[DFT-r2SCAN] cobalt monosilicide (CoSi) in P213, free-standing (111) slab, 0.76 nm thick,, N-covered top face (3 atoms per nm², ordered), Co termination cut 0.71 Å above the next Si layer, opposite face unlike it, 12 atomic planes (remark: magnetic here, unlike the bulk, perhaps spuriously): height of N above the film's highest atom = 0.75 Å, shortest distance from adsorbed N to Si = 1.81 Å
[DFT-r2SCAN] niobium monophosphide (NbP) in I41md, free-standing (112) slab, 0.66 nm thick,, 6 atomic planes, different top and bottom terminations (top: Nb), ordered array of 3.4 N adatoms per nm² on the upper surface (remark: magnetic here, unlike the bulk, perhaps spuriously): height of N above the film's highest atom = 0.98 Å, shortest distance from adsorbed N to P = 1.72 Å, shortest distance from adsorbed N to Nb = 2.05 Å